Simulation summary

Formula & Symmetry & Method & Result \\
\hline
I3 Rh1 Te6 & R3̄c, #167 & r²SCAN+rVV10 & mean Bader charge (Rh) -0.12 e; mean Bader charge (Te) 0.19 e; mean Bader charge (I) -0.33 e \\
B3 Ba1 Li1 S6 & Cc, #9 & r²SCAN & mean Bader charge (Li) 0.90 e; mean Bader charge (Ba) 1.55 e; mean Bader charge (B) 1.78 e; mean Bader charge (S) -1.30 e \\
MgZr3C & Cmcm & r²SCAN & mean Bader charge (Mg) 0.79 e; mean Bader charge (Zr) 0.58 e; mean Bader charge (C) -2.53 e \\
Ag1 Ga1 Mg3 & C2/m, #12 & r²SCAN & mean Bader charge (Mg) 1.44 e; mean Bader charge (Ag) -2.19 e; mean Bader charge (Ga) -2.13 e \\
V5Ga4 & I4/mmm & r²SCAN & mean Bader charge (V) 0.47 e; mean Bader charge (Ga) -0.59 e \\
O2 Sb2 Se1 & I4/mmm, #139 & r²SCAN & mean Bader charge (Sb) 1.75 e; mean Bader charge (O) -1.28 e; mean Bader charge (Se) -0.93 e \\
C2 K1 O6 Rb3 & P3̄m1, #164 & r²SCAN & mean Bader charge (Rb) 0.88 e; mean Bader charge (K) 0.87 e; mean Bader charge (C) 2.31 e; mean Bader charge (O) -1.35 e \\
Co9 Nb2 Zr1 & R3̄m, #166 & r²SCAN & mean Bader charge (Zr) 1.64 e; mean Bader charge (Nb) 0.95 e; mean Bader charge (Co) -0.39 e \\